CsAgZrF6 (#149), neutral point defect V_F, cell size N_atoms = 54 / DFT (r2SCAN) / net spin moment of the cell: 1 μB / largest spin moment on one atom: 0.134 μB
TiVCoAl (#216), (110) surface plane, d_slab = 4.2 Å / DFT (LDA) (remark: doubtful: it includes the strain energy of another functional's geometry) / surface energy: 2.4 J/m²
La3CoGa3Ge2 (#189) / MACE-MPA-0 (machine-learned potential) / energy of formation: -0.7 eV per atom
Mn3Al9Ga (#9), long dopant–dopant distance / r2SCAN+rVV10 (remark: doubtful: it includes the strain energy of another functional's geometry) / interaction energy of the pair (negative for attraction): 0.008 eV